MgO in Fm-3m, Na on Mg's site next to Ti on Mg's site, charge +1 | r2SCAN meta-GGA (remark: such values missed their lab check) | O 1s ΔBE (initial state, defective minus perfect crystal, 2-atom average at 1.5 Å from the defect center) 1.31 eV | O 1s ΔBE (initial state, defective minus perfect crystal, 2-atom average at 2.5 Å from the defect center) 1.45 eV | O 1s ΔBE (initial state, defective minus perfect crystal, 2-atom average at 2.6 Å from the defect center) -0.10 eV | O 1s ΔBE (initial state, defective minus perfect crystal, 2-atom average at 3.3 Å from the defect center) 1.24 eV | O 1s ΔBE (initial state, defective minus perfect crystal, 2-atom average at 3.4 Å from the defect center) -0.18 eV
bixbyite In2O3, Ti_In-C_O pair, q = +1, 6-fold coordinated In site, host In–O bond lengths 2.13–2.23 Å | r2SCAN meta-GGA (remark: such values missed their lab check) | O 1s ΔBE (initial state, defective minus perfect crystal, 2-atom average at 3.8 Å from the defect center) 0.12 eV | O 1s E_B(defective) − E_B(pristine) in the initial-state picture for an atom 4.0 Å from the defect centre -0.03 eV | O 1s E_B(defective) − E_B(pristine) in the initial-state picture for an atom 4.4 Å from the defect centre 0.66 eV | O 1s E_B(defective) − E_B(pristine) in the initial-state picture for an atom 4.6 Å from the defect centre 0.61 eV
monoclinic HfO2, F_i-Ca_Hf pair, charge state -3 | r2SCAN meta-GGA (remark: such values missed their lab check) | O 1s E_B(defective) − E_B(pristine) in the initial-state picture for an atom 2.0 Å from the defect centre -1.46 eV | O 1s E_B(defective) − E_B(pristine) in the initial-state picture for an atom 2.1 Å from the defect centre -1.31 eV | O 1s E_B(defective) − E_B(pristine) in the initial-state picture for an atom 2.6 Å from the defect centre -0.95 eV | O 1s E_B(defective) − E_B(pristine) in the initial-state picture for an atom 2.7 Å from the defect centre -1.05 eV | initial-state ΔE_B(O 1s), defective minus perfect crystal, for a single atom 3.0 Å from the defect centre (lower signed value of 2 site types there) -0.73 eV | initial-state O 1s core-level binding energy shift relative to the pristine crystal for an atom 3.0 Å from the defect center (higher value of 2 inequivalent site types at that distance) -0.46 eV
monoclinic ZrO2, Si_Zr-Ge_Zr pair, charge state -2 | r2SCAN meta-GGA (remark: such values missed their lab check) | O 1s E_B(defective) − E_B(pristine) in the initial-state picture for an atom 4.4 Å from the defect centre -0.49 eV